First-principles data

Dy$_2$W$_3$O$_{12}$ (C2/c, #15) by DFT (r2SCAN) => mean atoms-in-molecules (AIM) charge on Dy 2.31 e, mean atoms-in-molecules (AIM) charge on W 3.04 e, mean atoms-in-molecules (AIM) charge on O -1.14 e
Sc$_2$NiIr (Fm$\bar{3}$m, #225) by DFT (r2SCAN) => mean atoms-in-molecules (AIM) charge on Sc 1.57 e, mean atoms-in-molecules (AIM) charge on Ni -0.91 e, mean atoms-in-molecules (AIM) charge on Ir -2.22 e
La2Ni3 (Cmce) by DFT (r2SCAN) => mean atoms-in-molecules (AIM) charge on La 1.12 e, mean atoms-in-molecules (AIM) charge on Ni -0.75 e
EuYSi$_4$N$_7$ (P6$_3$mc, #186) by DFT (r2SCAN) => mean atoms-in-molecules (AIM) charge on Eu 1.53 e, mean atoms-in-molecules (AIM) charge on Y 2.16 e, mean atoms-in-molecules (AIM) charge on Si 3.15 e, mean atoms-in-molecules (AIM) charge on N -2.32 e
Y$_2$Rh$_2$Al (Immm, #71) by DFT (r2SCAN) => mean atoms-in-molecules (AIM) charge on Y 1.63 e, mean atoms-in-molecules (AIM) charge on Rh -2.23 e, mean atoms-in-molecules (AIM) charge on Al 1.19 e
Sr$_2$MgCu (Amm2, #38) by DFT (r2SCAN) => mean atoms-in-molecules (AIM) charge on Sr 1.17 e, mean atoms-in-molecules (AIM) charge on Mg -0.25 e, mean atoms-in-molecules (AIM) charge on Cu -2.09 e
Ca$_3$Au$_4$Sb$_2$ (C2/m, #12) by DFT (r2SCAN) => mean atoms-in-molecules (AIM) charge on Ca 1.47 e, mean atoms-in-molecules (AIM) charge on Au -0.83 e, mean atoms-in-molecules (AIM) charge on Sb -0.54 e
BaNiF$_5$ (Immm, #71) by r²SCAN+U => mean atoms-in-molecules (AIM) charge on Ba 1.77 e, mean atoms-in-molecules (AIM) charge on Ni 1.71 e, mean atoms-in-molecules (AIM) charge on F -0.69 e